## InNi2Ca2 (C2/c)
r2SCAN results
interband ε_2 at 0.5 eV: 75
interband ε_2 at 0.75 eV: 52
interband ε_2 at 1 eV: 34
interband ε_2 at 1.25 eV: 31
interband ε_2 at 1.5 eV: 22
interband ε_2 at 2 eV: 15

## Ag2Pd2Mg (C2/m)
r2SCAN results
interband ε_2 at 3 eV: 8.6
interband ε_2 at 5 eV: 4.0

## Sc3Te4 (Pbam)
r2SCAN+rVV10 results
interband ε_2 at 0.5 eV: 6.4
interband ε_2 at 0.75 eV: 7.6
interband ε_2 at 1 eV: 4.9
interband ε_2 at 1.25 eV: 4.5
interband ε_2 at 1.5 eV: 4.2
interband ε_2 at 2 eV: 7.4

## CuAg2GeSe4 (I-4)
r2SCAN results
interband ε_2 at 0.5 eV: 20
interband ε_2 at 0.75 eV: 9.7
interband ε_2 at 1 eV: 5.6
interband ε_2 at 1.25 eV: 2.5
interband ε_2 at 1.5 eV: 1.3
interband ε_2 at 2 eV: 4.2